First-principles data

- TaSnSe4 in P2/m, Ga substituting for Sn, 1 in 4: PBE+D3(BJ) substitution energy -0.04 eV
- In4TeSe2S in P3m1, point defect Sn_In (site 2 of 4), 1/16 substitution: PBE+D3(BJ) substitution energy 0.96 eV
- HfSiC2 in R3m, Y substituting for Hf, under +2.25% of biaxial strain in the (0001) plane (on the ordered crystal's own axes), 1 in 7: DFT (PBE) substitution energy 1.91 eV
- SnSi2Ge3 in P3m1, point defect Fe_Sn, 1/4 substitution: PET-OMat-S (machine-learned potential) substitution energy 1.01 eV
- ScAlO3 perovskite in Pnma, Ga substituting for Sc, 1 in 8: DFT (PBE) (remark: doubtful: it includes the strain energy of another functional's geometry) substitution energy 4.93 eV
- GeSi3 in Cm, point defect Ga_Si (site 6 of 9), 1/18 substitution: PET-MAD-S 1.6 (machine-learned potential) substitution energy 0.15 eV
- 1T-TiS2 in P-3m1, point defect Bi_Ti, 1/9 substitution: optB88-vdW (remark: doubtful: it includes the strain energy of another functional's geometry) substitution energy 4.68 eV
- Si4CGe3 in P1, N substituting for C, 1 in 4: MACE-MPA-0 (machine-learned potential) substitution energy -1.44 eV
- rutile MnF2, point defect Fe_Mn, 1/8 substitution: r2SCAN+rVV10 (remark: doubtful: it includes the strain energy of another functional's geometry) substitution energy 1.66 eV
- Nb2CN in Pm, point defect Ta_Nb (site 5 of 8), 1/16 substitution: PET-MAD-S 1.6 (machine-learned potential) (remark: doubtful: the cells may differ in a second way, such as a distortion that only some of them made, so their differences needn't come from the stated change) substitution energy -0.15 eV
- Ca2ZnGe3H2 in Pm, Li substituting for Ca (site 1 of 2), 1 in 8: DFT (PBEsol) (remark: doubtful: it includes the strain energy of another functional's geometry) substitution energy 1.85 eV
- Hf3TiN2 in Cc, point defect Sn_Ti, 1/6 substitution: PET-OMat-S (machine-learned potential) substitution energy 2.89 eV